DFT results

Q: What does r2SCAN on HSE06 geometries give for a ruthenium-for-silicon substitution in 4H-SiC (4H polytype, charge +1, spin 1/2, on the hexagonal site of Si, about C1 symmetry, nucleus: Si with 4 C at 1.87 to 1.90 Å, 3.11 Å from the atom with the most spin) (remark: sensitive to the k-mesh)?
A: The atomic spin population (Voronoi partitioning) is 0.012 electrons.

Q: What does PBE0-D3(BJ) on r2SCAN+rVV10 geometries give for the reaction Si-O + HBr → Si-Br + H-O of one molecule with one Si-O bond in hydrogen-free a-SiOC containing 9 at.% carbon (Si42C10O64 cell) (at one 1.65 Å bond picked for a low transition state, with the attacked Si bonded to 3 O and 1 C, and the leaving O to 2 Si at an angle of 92° to the bond) (remark: barely checked against measurements; the glass is a bond-switching model; probably about 0.2 eV too low, to judge by coupled cluster on molecules; the highest of 2 saddles)?
A: The reaction barrier measured from the free molecule and the empty glass is -0.04 eV and the reaction barrier measured from the molecule's most stable state beside the bond is 0.52 eV.

Task: estimate the r2SCAN+rVV10 result for MoCl5/monolayer WSe2, freestanding (coverage 0.66 per nm², intact) (remark: the gap nearly closes, so it's sensitive to the cell and method).
Answer: surface preparation energy (distortion to the adsorption geometry) 0.00 eV, molecular deformation energy on adsorption 0.01 eV, interaction energy between the distorted adsorbate and distorted surface -0.58 eV, non-local dispersion part of the adsorption energy -0.37 eV, ΔZPE of adsorption 0.01 eV and highest harmonic ν̃ of the adsorbate 438 1/cm

Q: What does r2SCAN+rVV10 give for a bilayer of α-In2Se3-type Al2Se3 (fourfold side up) on α-In2Se3-type Al2Se3 (fourfold side down) with its upper layer shifted 1/6 of the cell's long diagonal from AbBcA AbCcA stacking (sites lettered from the bottom, anions in capitals, AbBcA BcAaB is at 1/3) (remark: not checked against measurements)?
A: The relative energy with respect to AbBcA BcAaB stacking is 42.78 meV per unit cell and the perpendicular distance between facing atomic planes of neighbouring layers is 3.625 Å.

Task: estimate the RPBE on r2SCAN geometries result for one impact of a neutral 25 eV F atom on bare TiN(100) (incident along the normal, aimed at a point 0.1 Å from the highest Ti atom, on a line that passes 0.10 Å from Ti 0.2 Å below the top and 0.10 Å from N 2.2 Å below the top, slab at 0 K, at the moment of the greatest force on the projectile) (remark: not checked against measurements; one trajectory, not a mean).
Answer: E_pot relative to the resting slab plus the isolated projectile 20.00 eV

Task: estimate the r²SCAN result for an O atom (bonded to 1 In and 2 Ga; 2.94 Å from the defect) at an O vacancy (charge +2; the missing O was bonded to 3 Ga; nearest metals Ga at 1.6 Å, Ga at 2.4 Å, Ga at 3.1 Å, In at 3.3 Å and Ga at 3.6 Å) in amorphous In-Ga oxide (In:Ga = 1:5) (remark: not checked against measurements; a learned potential made the glass; includes a lasting rearrangement of the glass; without the cell's charged background, about 0.2 eV higher per unit of positive charge; with the core hole its sign may differ).
Answer: initial-state O 1s binding energy relative to the average for oxygen in the defect-free film -0.17 eV and defect-induced initial-state shift in the O 1s binding energy of the same atom -0.42 eV

Task: estimate the B3LYP-D4/C-PCM result for the Si-Si bond oxidation step with ClO⁻(aq) for SiH(OH)-Si on a (100)-like edge of a ten-atom cage cluster cut from bulk Si and terminated with H (3 further explicit waters, etchant at 1 mol/L, multistep oxidation) (remark: this method missed its lab check; only the oxidant's O transfer was searched, and its Cl transfer may be much faster).
Answer: Gibbs energy change at 25 °C on going from the structure at the foot of the ωB97M-V barrier to the one at its top 50.2 kJ/mol

Q: What does PBEsol on rescaled r2SCAN geometries give for an oxygen interstitial defect in hexagonal Ti2AlN (P63/mmc, no. 194) (under 1 bar of O2, if no compound forms) (remark: not checked against measurements; beyond the dilute limit, so only a formal value)?
A: The log₁₀ solubility of O (O/host atomic ratio) at 100 °C is 43.2, the log₁₀ solubility of O (O/host atomic ratio) at 400 °C is 21.6 and the log₁₀ solubility of O (O/host atomic ratio) at 800 °C is 11.6.

Task: estimate the r²SCAN result for vacancy-mediated migration of calcium in tetragonal Ti2N (P42/mnm, no. 136) (on Ti's site, paired with a vacancy of Ti) (remark: not checked against measurements; activation energies built on it missed their lab check).
Answer: migration barrier E_m (∥ [001]) 2.42 eV, upper bound on the barrier to 3D long-range migration, E_m 2.61 eV and energy of the highest solute–vacancy exchange transition state above the lowest-energy solute–vacancy pair 0.68 eV

Q: What does r2SCAN + T-matrix and Boltzmann transport give for Be on Ga's site in beta-Ga2O3 (C2/m) (tetrahedral Ga site, charge +1, no free-carrier scattering, 1e20 defects/cm³) (remark: this method missed its lab check on dopants that give free carriers)?
A: The average defect scattering rate of 1.5 THz phonons from mass contrast alone is 0.28 ns⁻¹, the average defect scattering rate of 2 THz phonons from mass contrast alone is 0.94 ns⁻¹, the average defect scattering rate of 3 THz phonons from mass contrast alone is 4.1 ns⁻¹, the average defect scattering rate of 4 THz phonons from mass contrast alone is 16 ns⁻¹ and the average defect scattering rate of 6 THz phonons from mass contrast alone is 45 ns⁻¹.

Q: What does HSE06 give for a phosphorus-for-nitrogen substitution in monoclinic Al7BN8 (Cm, no. 8) (an ordered alloy, on the 2a site with 1 B + 3 Al neighbours at a mean 1.83 Å) (remark: an unsure finite-size correction; the host's gap may be too narrow)?
A: The (6+/4+) level relative to the valence band maximum is 0.87 eV and the (6+/4+) level's depth below the conduction band minimum is 4.18 eV.

Task: estimate the r²SCAN result for a Zn atom (bonded to 5 O; 3.88 Å from the defect) at an O vacancy holding one H (charge -1; as H on metal; the missing O was bonded to 3 Ga; nearest metals Ga at 1.6 Å, Ga at 2.1 Å, Ga at 2.2 Å, Zn at 3.2 Å and Ga at 3.6 Å) in gallium zinc oxide (amorphous, 5 Ga per 1 Zn) (remark: such values missed their lab check; a learned potential made the glass; metals trap two of the electrons).
Answer: C_Q(⁶⁷Zn) -18.1 MHz and η_Q 0.75

Task: estimate the PBEsol ΔSCF on r2SCAN+rVV10 geometries result for a C atom (bonded to H and 2 C, and to Ga of the surface) of intact adsorbed Pt(MeCp)Me3 on clean (10-10) surface of GaN (coverage 1.01 per nm²) (remark: not checked against measurements; partly dissociated, with a bond stretched by over 18%; at best metastable, as a reacted form is lower).
Answer: core-level C 1s binding-energy shift (relative to C bonded to H, 2 C and Pt in gaseous Pt(MeCp)Me3, 1.41, 1.43 and 2.33 Å from its heavy neighbours) -1.24 eV

Task: estimate the PBEsol result for the band of the bend of CH bonded to two C and Hf (mixed with the C-C stretch of CH bonded to two C and Hf; the highest in wavenumber of 5 such; 4 modes per cell) at the reacting site after the step O-Hf(C5H5)2Cl* + H2O → O-Hf(C5H5)2(OH)* + HCl (earlier: HfCp2Cl2 binds at O-H and loses Cl as HCl) on (101) surface of α-cristobalite SiO2 with 4.9 Q³ silanols/nm² (1.6 nm² cell) (remark: such values missed their lab check in r2SCAN+rVV10; another conformer than in r2SCAN+rVV10; the product may have lower forms).
Answer: intensity-weighted band center in the harmonic approximation 1432 1/cm

Q: What does transition-state theory on RPBE with PBEsol's prefactor give for a single Ag adatom at a close-packed step of V(110) (remark: the same calculation in r2SCAN+rVV10 missed its lab check on barriers)?
A: The adatom jump rate per path on the terrace at 25 °C is 1.5e+09 s⁻¹, the adatom jump rate per path on the terrace at 100 °C is 5.9e+09 s⁻¹ and the adatom jump rate per path on the terrace at 250 °C is 2.7e+10 s⁻¹.

Q: What does TASK on r2SCAN geometries give for MgZnO2 (Pmc21) with Ga on 6.25% of the Mg sites (1.3×10²¹ cm⁻³) (ordered alloy, periodic array of neutral dopants, at the undoped r2SCAN lattice, no spin-orbit coupling) (remark: not checked against measurements)?
A: The electron Fermi energy referenced to the conduction band edge is 0.997 eV.